First-principles data

r2SCAN+U gives CrTaO<sub>4</sub> (C2/m) a hole effective mass along [010] of 0.67 m_e and a m<sub>h</sub>* along a of 2.6 m_e.